Calculated properties

r2SCAN+U predicts that alpha-strontium manganese trioxide (P6₃/mmc, no. 194) has a largest local moment of 2.51 μ_B, a μ_0M_s of 0.00 T and an energy by which FM order is favored over the best competing order of -71 meV per magnetic atom. Experiment gives SrMnO3 (cubic, Pm-3m) an ordered moment of 2.6 μB (for Mn, 77 K).